First-principles data

Formula; Space group; System; Functional; Result
inverse Heusler Fe2CoSi; -; +1.5% biaxial strain parallel to (001); PBEsol+SOC; "density of states within about 0.2 eV of the Fermi level 0.435 states/eV per atom; largest spin moment on one atom 2.613 μB; largest orbital moment on one atom, in size 0.049 μB"
AlB2-type CaSi2; -; -; mBEEF; "density of states within about 0.2 eV of the Fermi level 0.453 states/eV per atom; mean Fermi velocity 7.323 10⁵ m/s"
Zr3SiC; Pm-3m; -; AM05; density of states within about 0.2 eV of the Fermi level 0.763 states/eV per atom
MgRuGa; I4mm; -; DFT (r2SCAN); "density of states within about 0.2 eV of the Fermi level 0.423 states/eV per atom; mean Fermi velocity 4.681 10⁵ m/s; shear modulus (Hill average) 63.71 GPa; Young's modulus (Hill average) 157.5 GPa; elastic constant C11 206.1 GPa; elastic constant C12 95.41 GPa"
NiAs-type AlP; -; at 2 GPa; mBEEF; density of states within about 0.2 eV of the Fermi level 0.104 states/eV per atom
CsAuCuTe2; Cmme; -; DFT (PBEsol); density of states within about 0.2 eV of the Fermi level 0.404 states/eV per atom
HfSn2Se6; R-3; +1.2% uniaxial deformation along [11-20]; vdW-DF-cx; density of states within about 0.2 eV of the Fermi level 0.127 states/eV per atom
Fe9Ge; C2/m; at 5 GPa; hybrid DFT (HSE06); "density of states within about 0.2 eV of the Fermi level 0.342 states/eV per atom; spin polarisation near the Fermi level -33.49 %; largest spin moment on one atom 3.040 μB"
LaIrAs; I41md; -2% biaxial strain in the (100) plane; MN15-L; density of states within about 0.2 eV of the Fermi level 0.565 states/eV per atom
Hf3CN2; I4/mmm; -; DFT (r2SCAN); "density of states within about 0.2 eV of the Fermi level 0.226 states/eV per atom; shear modulus (Hill average) 199.0 GPa; Young's modulus (Hill average) 481.7 GPa; elastic constant C11 539.0 GPa; elastic constant C12 184.4 GPa; elastic constant C13 120.7 GPa"
TaO; R-3m; -; DFT-LDA; "density of states within about 0.2 eV of the Fermi level 0.411 states/eV per atom; mean Fermi velocity 8.078 10⁵ m/s"
VRuSi; I4mm; lattice parameters set to MoRuSi values; DFT (r2SCAN); "density of states within about 0.2 eV of the Fermi level 0.786 states/eV per atom; mean Fermi velocity 2.922 10⁵ m/s; Drude plasma energy (mean over directions) 4.059 eV; Drude plasma energy (in the basal plane) 3.718 eV; Drude plasma energy (along c) 4.665 eV; resistivity times mean free path, ρλ (mean over directions) 10.98 10⁻¹⁶ Ω m²"
Ca6InGaO2; Fm-3m; at 4 GPa; WC; density of states within about 0.2 eV of the Fermi level 0.747 states/eV per atom
ordered Sn0.25Si0.75; P-6m2; +1% uniaxial deformation along [0001]; DFT (r2SCAN); "density of states within about 0.2 eV of the Fermi level 0.098 states/eV per atom; energy relative to the unstrained cell 1.203 meV/atom; uniaxial stress, positive in tension 1.674 GPa"
Ti2TaWC4; P2/m; -; N12-SX; density of states within about 0.2 eV of the Fermi level 0.229 states/eV per atom
NbAu2; Immm; -; hybrid DFT (HSE06); "density of states within about 0.2 eV of the Fermi level 0.259 states/eV per atom; mean Fermi velocity 6.245 10⁵ m/s"